{"formula": "2H-MoTe2:Re (P63/mmc, [Re] = 4.1×10²⁰ cm⁻³, 3.12% of Mo sites)", "case": "bulk layered crystal, periodic array of neutral dopants, at the undoped r2SCAN+rVV10 lattice, site symmetry mm2, no spin-orbit coupling", "xc": "r2SCAN on r2SCAN+rVV10 geometries", "remark": "not checked against measurements; another form is close in energy, and other methods may prefer it", "band velocity relative to the undoped band's (corrected for the array's band folding, conduction band, at the level that one electron per dopant would reach)": 0.97, "spectral weight kept by the unfolded band (conduction band, at the level that one electron per dopant would reach) [%]": 88, "share of the band on Re (conduction band, at the level that one electron per dopant would reach) [%]": 4.1, "share of the band on the replaced atom before doping (conduction band, at the level that one electron per dopant would reach) [%]": 2.3}
{"formula": "clean hexagonal La2O3(0001)", "case": "O atom (bonded to C, and to 2 La of the surface) of intact adsorbed HCOOH, coverage 0.83 per nm²", "xc": "PBEsol ΔSCF on r2SCAN+rVV10 geometries", "remark": "its lab check passed, but had no case like this; the substrate's O line converged slowly; at best metastable, as a reacted form is lower; a bond of the surface opens; a little less sure, as it converged slowly", "core-level O 1s binding-energy shift (relative to the substrate's own line) [eV]": 1.85}
{"formula": "wurtzite gallium nitride", "case": "defect pair of boron incorporated on the gallium sublattice and beryllium incorporated on the gallium sublattice, charge 0, Cs symmetry, local vibrational mode: the 2nd highest of 11, shared by the defect's Be and B", "xc": "DFT-r2SCAN", "share of the mode's kinetic energy (on an N 1.65 Å from the defect's B)": 0.04, "share of the mode's kinetic energy (on an N 1.66 Å from the defect's B)": 0.04, "angle of the motion from the c axis (for the defect's B) [degrees]": 82}
{"formula": "the reaction SiH3N(C(CH3)(NCH(CH3)2))(CH(CH3)2)* → SiH2N(C(CH3)(NCH(CH3)2))(CH(CH3)2)* + H* on Co/Si-terminated CoSi2(110)", "xc": "harmonic transition-state theory on RPBE//rev-vdW-DF2", "remark": "it probably has a faster way to split", "log10 of the backward rate constant in s⁻¹ (300 °C, per site at unit coverages)": 0.1, "log10 of the reaction probability per collision from the gas (300 °C)": -21.1}
{"formula": "the reaction RuCp2* → Ru(cyclo[CCHCHCHCH])(Cp)* + H* on Ru(10-15) precovered with 11.8 H per nm²", "case": "1.69 nm² cell", "xc": "optB88-vdW//rev-vdW-DF2", "remark": "the same calculation in rev-vdW-DF2 missed its lab check on clean surfaces' barriers; it binds differently on the clean surface", "energy of the transition state less that on the clean surface, both relative to the gas [eV]": 1.70}
{"formula": "(Li, Hf)-codoped w-GaN with Li on 8.33% and Hf on 16.7% of cation sites", "case": "stress-free, one quasi-random Ga36Hf8Li4N48 cell, uniform polarization reversal through the layered hexagonal structure", "xc": "HSE06 on r2SCAN+rVV10 geometries", "calculated band gap (at the transition state) [eV]": 2.10}
{"formula": "InGaZnO4 with an amorphous structure", "case": "reaction Ga-O + NH3 → Ga-NH2 + H-O of one molecule with one Ga-O bond, mean over 3 typical bonds", "xc": "PBE0-D3(BJ) on r2SCAN+rVV10 geometries", "remark": "barely checked against measurements; a learned potential made the glass; probably about 0.2 eV too low, to judge by coupled cluster on molecules; the search is unsure in glasses with a metal; at some sites the attacked bond doesn't fully break; at some sites it includes a lasting rearrangement of the glass", "transition-state energy (relative to the free gas and the empty glass) [eV]": 2.22}
{"formula": "the reaction Al(CH3CH(CH2)CH3)2(EtCp)* → Al(CH3CH(CH2)CH3)(EtCp)* + CH3CH(CH2)CH3* on Al-terminated RuAl(100)", "xc": "harmonic transition-state theory on rev-vdW-DF2", "remark": "this method missed its lab check on barriers; an adsorbate's ring lies on the surface, and has nearly left its metal", "log10 of the forward rate constant in s⁻¹ (200 °C)": 6.7, "log10 of the forward rate constant in s⁻¹ (300 °C)": 7.5, "log10 of the forward rate constant in s⁻¹ (400 °C)": 8.1}